We ran r²SCAN on He migration by the interstitial mechanism in CoAl (Pm-3m) (at the highest saddle for diffusion in three dimensions, He next to 1 Al and 1 Co) (remark: run without spin, though r2SCAN would give the crystal moments) and found that its shortest He-Al distance is 1.58 Å, its shortest He-Co distance is 1.59 Å, its distance of He from the nearest ideal Al site is 1.20 Å and its length of He's hop is 1.99 Å.
When He trapped at a vacancy of Al in AuAl2 (Fm-3m) (He next to 7 Al and 6 Au) is calculated with r²SCAN, the shortest He-Al distance is 2.61 Å, the shortest He-Au distance is 2.96 Å and the distance of He from the nearest ideal Al site (a vacated one) is 2.47 Å.